Crystal, Space group, System, Theory, Remark, Result
orthorhombic Ni2Si, "Pnma, orthorhombic", "platinum dopant on a nickel site (Pt(Ni)), Ni site, Wyckoff 4c, nearest neighbor Si, d_NN = 2.29 Å", RPBE, not checked against measurements, "relative formation energy of Pt (most stable site = 0) under extreme Ni-rich conditions, at which a native defect forms at no energy cost 0.05 eV; relative formation energy of Pt (most stable site = 0) under extreme Si-rich conditions, at which a native defect forms at no energy cost 0.05 eV; relative formation energy of Pt (most stable site = 0) at chemical potentials midway between the two limits 0.05 eV"
TiSi2, Cmcm, "Pt on Si's site, the 4c Si site whose nearest neighbor is Si at 2.38 Å", RPBE, not checked against measurements, "relative formation energy of Pt (most stable site = 0) under extreme Ti-rich conditions, at which a native defect forms at no energy cost 0.64 eV; relative formation energy of Pt (most stable site = 0) under extreme Si-rich conditions, at which a native defect forms at no energy cost 0.64 eV; relative formation energy of Pt (most stable site = 0) at chemical potentials midway between the two limits 0.64 eV"
orthorhombic ZrSi2, "Cmcm, orthorhombic", off-center Pt on the Zr site, DFT-PBEsol, not checked against measurements, "relative formation energy of Pt (most stable site = 0) under extreme Zr-rich conditions, at which a native defect forms at no energy cost 4.71 eV; relative formation energy of Pt (most stable site = 0) under extreme Si-rich conditions, at which a native defect forms at no energy cost 0.00 eV; relative formation energy of Pt (most stable site = 0) at chemical potentials midway between the two limits 1.97 eV"
orthorhombic RhSi, "Pnma, orthorhombic", platinum dopant on a rhodium site (Pt(Rh)), DFT-r2SCAN, not checked against measurements, "relative formation energy of Pt (most stable site = 0) under extreme Rh-rich conditions, at which a native defect forms at no energy cost 0.41 eV; relative formation energy of Pt (most stable site = 0) under extreme Si-rich conditions, at which a native defect forms at no energy cost 0.00 eV; relative formation energy of Pt (most stable site = 0) at chemical potentials midway between the two limits 0.00 eV"
cubic NiSi2, "Fm-3m, cubic", platinum dopant on a nickel site (Pt(Ni)), DFT-PBEsol, not checked against measurements; the real crystal may never be dilute in its defects, "relative formation energy of Pt (most stable site = 0) under extreme Ni-rich conditions, at which a native defect forms at no energy cost 0.39 eV; relative formation energy of Pt (most stable site = 0) under extreme Si-rich conditions, at which a native defect forms at no energy cost 0.00 eV; relative formation energy of Pt (most stable site = 0) at chemical potentials midway between the two limits 0.00 eV"
cubic CoSi, "P213, cubic", platinum dopant on a cobalt site (Pt(Co)), DFT-PBEsol, not checked against measurements, "relative formation energy of Pt (most stable site = 0) under extreme Co-rich conditions, at which a native defect forms at no energy cost 0.48 eV; relative formation energy of Pt (most stable site = 0) under extreme Si-rich conditions, at which a native defect forms at no energy cost 0.00 eV; relative formation energy of Pt (most stable site = 0) at chemical potentials midway between the two limits 0.00 eV"
cubic Mo3Si, "Pm-3n, cubic", platinum dopant on a silicon site (Pt(Si)), DFT-PBEsol, not checked against measurements, "relative formation energy of Pt (most stable site = 0) under extreme Mo-rich conditions, at which a native defect forms at no energy cost 0.00 eV; relative formation energy of Pt (most stable site = 0) under extreme Si-rich conditions, at which a native defect forms at no energy cost 0.84 eV; relative formation energy of Pt (most stable site = 0) at chemical potentials midway between the two limits 0.00 eV"
tetragonal CuAl2, "I4/mcm, tetragonal", platinum dopant on an aluminum site (Pt(Al)), DFT-r2SCAN, not checked against measurements, "relative formation energy of Pt (most stable site = 0) under extreme Cu-rich conditions, at which a native defect forms at no energy cost 0.38 eV; relative formation energy of Pt (most stable site = 0) under extreme Al-rich conditions, at which a native defect forms at no energy cost 1.72 eV; relative formation energy of Pt (most stable site = 0) at chemical potentials midway between the two limits 1.05 eV"